First-principles data

| crystal | space group | theory | result |
|---|---|---|---|
| YMg2In | F-43m | r²SCAN | minimum magnesium–indium bond distance d_min 3.15 Å; nearest-neighbour Mg–Mg distance 3.15 Å; minimum yttrium–magnesium bond distance d_min 3.15 Å |
| Rb2U3SnS8 | R3m, rhombohedral | r2SCAN+rVV10 | minimum tin–sulfur bond distance d_min 2.61 Å; minimum uranium–sulfur bond distance d_min 2.63 Å; minimum rubidium–sulfur bond distance d_min 3.16 Å |
| Zr3CoRu2 | P4/mmm, tetragonal | r²SCAN | minimum zirconium–cobalt bond distance d_min 2.79 Å; minimum zirconium–ruthenium bond distance d_min 2.81 Å |
| Ce2H2ICl3 | P3m1 | r2SCAN+rVV10 | minimum cerium–hydrogen bond distance d_min 2.32 Å; minimum cerium–chlorine bond distance d_min 2.89 Å; minimum hydrogen–iodine bond distance d_min 3.18 Å |
| Mg2Pt3Sn2 | R3m, rhombohedral | r²SCAN | minimum magnesium–platinum bond distance d_min 2.69 Å; minimum platinum–tin bond distance d_min 2.70 Å |
| Cs2OsCl5F | I4mm, tetragonal | r2SCAN+rVV10 | minimum osmium–fluorine bond distance d_min 1.92 Å; minimum osmium–chlorine bond distance d_min 2.30 Å; minimum cesium–chlorine bond distance d_min 3.54 Å |
| Co2Be | I4/mmm, tetragonal | r²SCAN | minimum cobalt–beryllium bond distance d_min 2.27 Å |
| CaNiSn | P4/nmm, tetragonal | r²SCAN | minimum nickel–tin bond distance d_min 2.58 Å; minimum calcium–nickel bond distance d_min 3.06 Å |
| Fr2BaZn3F12 | R-3m, rhombohedral | r²SCAN | minimum zinc–fluorine bond distance d_min 1.88 Å; minimum barium–fluorine bond distance d_min 2.65 Å; minimum francium–fluorine bond distance d_min 2.96 Å |
| La3MgAlSe7 | P63 | r2SCAN+rVV10 | minimum aluminum–selenium bond distance d_min 2.35 Å; minimum magnesium–selenium bond distance d_min 2.71 Å; minimum lanthanum–selenium bond distance d_min 2.99 Å |
| NiCr11S16 | C2/m, monoclinic | r²SCAN | minimum chromium–sulfur bond distance d_min 2.36 Å; minimum nickel–sulfur bond distance d_min 2.38 Å |
| Ba2BiTcO6 | I4/m, tetragonal | r²SCAN | minimum technetium–oxygen bond distance d_min 1.94 Å; minimum bismuth–oxygen bond distance d_min 2.31 Å; minimum barium–oxygen bond distance d_min 2.79 Å |